First-principles data

Within DFT (PBEsol), Mg₆ZrTe₈ (magnesium zirconium telluride) in Fm3̄m, No. 225 (remark: doubtful: the gap is so narrow that the bands may be inverted) is found to have a hole mass (harmonic mean over directions) of 0.288 m_e.

LiZn₂AlSe₄ (lithium zinc aluminum selenide) in I4̄, No. 82 was studied in OFR2, where its hole mass (harmonic mean over directions) equals 0.467 m_e.

Within HISS, Sr₂Bi₂O₂Te₃ in C2/m, No. 12 (remark: doubtful) is found to have a hole mass (harmonic mean over directions) of 0.434 m_e.

SnTaNbO₆ (tin tantalum niobium oxide) in Cm, No. 8 was studied in r2SCAN meta-GGA (remark: doubtful), where its hole mass (harmonic mean over directions) equals 2.269 m_e.

Within DFT-LDA, yttrium selenide fluoride in P6₃mc, No. 186 is found to have a hole mass (harmonic mean over directions) of 1.589 m_e.

Within EV93, CsBeBr2Cl in Cmc21 (remark: doubtful) is found to have a hole mass (harmonic mean over directions) of 2.038 m_e.

CsRb2LuI6 in R3 was studied in r2SCAN meta-GGA (remark: doubtful), where its hole mass (harmonic mean over directions) equals 5.523 m_e.

Sr₂AlGa₃S₄Se₄ in Pm, No. 6 was studied in r2SCAN meta-GGA, where its hole mass (harmonic mean over directions) equals 0.770 m_e, its highest zone-centre vibration of the computed cell equals 448.8 cm⁻¹ and its energy of mixing from SrGa2S2Se2 and SrAl2S2Se2 in the Cccm structure equals 0.797 meV/atom.

NaAg₃HfSe₄ (sodium silver hafnium selenide) in P4̄3m, No. 215 was studied in r2SCAN meta-GGA, where its hole mass (harmonic mean over directions) equals 0.665 m_e.

Within MN15-L, GaAlPSb in R3m, No. 160 is found to have a hole mass (harmonic mean over directions) of 0.193 m_e.

SrZnC₂O₆ in R3̄, No. 148 was studied in BEEF-vdW, where its hole mass (harmonic mean over directions) equals 2.948 m_e, its shear modulus (Hill average) equals 28.75 GPa, its Young's modulus (Hill average) equals 77.03 GPa, its elastic constant C11 equals 150.9 GPa and its elastic constant C12 equals 77.07 GPa.

ScCu₂GaO₄ (scandium copper gallium oxide) in P3̄m1, No. 164 was studied in r2SCAN meta-GGA (remark: doubtful), where its hole mass (harmonic mean over directions) equals 2.283 m_e.

CsAcSeTe in R3m, No. 160 was studied in r²SCAN+D3(BJ), where its hole mass (harmonic mean over directions) equals 0.624 m_e.

Li2LaBiSe4 in P2/m was studied in r2SCAN meta-GGA, where its hole mass (harmonic mean over directions) equals 0.363 m_e.

Ca₂MgO₃ (calcium magnesium oxide) in P3̄m1, No. 164 was studied in r2SCAN meta-GGA, where its hole mass (harmonic mean over directions) equals 0.935 m_e.

Fr₂Cs₃NaH₆ (francium cesium sodium hydride) in Cm, No. 8 was studied in r²SCAN+SOC, where its hole mass (harmonic mean over directions) equals 1.100 m_e.